DFT results

wurtzite beryllium oxide [P63mc], complex of a Li substitutional on Be and a Li substitutional on Be; DFT-HSE06 (remark: the host may rearrange around Li_Be–Li_Be(+1)); total magnetisation (charge state +1): 1 μB
Ba2ZnAsN [P21/m]; HSE06 with spin–orbit coupling; intrinsic S at 600 K: 444 uV/K
orthorhombic CdSO4 (cadmium sulfate) [Cmcm], temp. 300 K; DFT-r2SCAN; κL along a: 3.7 W m⁻¹ K⁻¹; lattice thermal conductivity along the b axis: 1.6 W m⁻¹ K⁻¹; κph ∥ c: 2.6 W m⁻¹ K⁻¹
tetragonal VSc3O [P4/mmm]; r2SCAN with spin–orbit coupling; MAE per unit volume: -0.18 MJ/m³; magnetocrystalline anisotropy (MCA): -0.10 meV per magnetic atom
Rb3Na(BO3)2 [P-3m1]; r2SCAN shifted to the HSE06 gap; absorption coefficient at 589 nm from direct transitions: 32 per μm
cubic AlDy3C [Pm-3m], hole-type charge carriers; DFT-HSE06; peak thermoelectric power factor per relaxation time at 300 K: 6.1 ×10¹⁰ W/(m K² s); peak thermoelectric power factor per relaxation time at 600 K: 21 ×10¹⁰ W/(m K² s); peak thermoelectric power factor per relaxation time at 900 K: 30 ×10¹⁰ W/(m K² s)
monoclinic Pt5Rh5Co2 [C2/m]; r2SCAN with spin–orbit coupling; orbital moment of Co with magnetisation in the [1 0 0.90] direction: 0.066 μB; Co orbital moment for magnetization along the b axis: 0.077 μB
half-Heusler GaPtTa, missing Ga atom; DD-RSH-CAM (remark: further charges may be stable); E(+/0) - E_VBM: 0.46 eV; E_CBM - E(+/0): 0.79 eV; E(0/-) - E_VBM: 0.56 eV; E_CBM - E(0/-): 0.69 eV; E(-/2-) - E_VBM: 0.74 eV; E_CBM - E(-/2-): 0.51 eV
orthorhombic AlIrSr [Pbcm]; DFT-r2SCAN; zz component of the Ir electric-field-gradient tensor in its principal axis system: 16.9 ×10²¹ V/m²; Ir quadrupolar asymmetry parameter ηQ: 0.21
orthorhombic Y3GeC [Cmcm]; DFT-r2SCAN; number of interstitial electrons per formula unit: 0.10
trigonal RuMgK2H6 [P-3m1], temp. 300 K; DFT-r2SCAN; median lifetime of heat-carrying phonons along the direction of highest thermal conductivity: 5.0 ps
rhombohedral Pb2CdHgCa4 [R-3m]; DFT-r2SCAN; zz component of the Hg electric-field-gradient tensor in its principal axis system: 0.33 ×10²¹ V/m²; Hg quadrupolar asymmetry parameter ηQ: 0.00; unsigned quadrupole coupling constant (QCC) of Hg: 3.11 MHz; highest NQR transition frequency for Hg: 1.56 MHz